DFT results

We ran HISS on PbGeP2 (space group I-42d) and found that its calculated band gap is 0.27 eV.

When Be3CdS3Se (space group Pmm2) (uniaxial [100] strain of +3%) is calculated with hybrid DFT (HSE06), the calculated band gap is 3.48 eV.

We ran HISS+SOC on Ca2Ni (space group I4/mcm) (on the lattice of Ca2Rh) and found that its calculated band gap is 0.00 eV.

In experiments on unstrained Cd2GeO4 (amorphous), the optical gap is 3.4 eV. When cadmium orthogermanate (space group C2/m) (lattice parameters set to Cd2HfO4 values) is calculated with DFT (PBEsol), the calculated band gap is 0.26 eV.